First-principles data

Calculations on the reaction O-Si(NCO)3* + NH3 → O-Si(NCO)2(NH2)* + HNCO (co-reactant's ligand exchange; following O-H* + Si(NCO)4 → O-Si(NCO)3* + HNCO; the grafted Si is bonded to one O of the surface) on α-cristobalite SiO2(101) with 4.9 single silanols per nm² (1.63 nm² cell) with r2SCAN+rVV10 (remark: other bonds change too; the reference surface relaxed to a lower form) yield a d_Si–N (newly formed bond, final state) of 1.70 Å and a d_H–O (newly formed bond, final state) of 0.98 Å.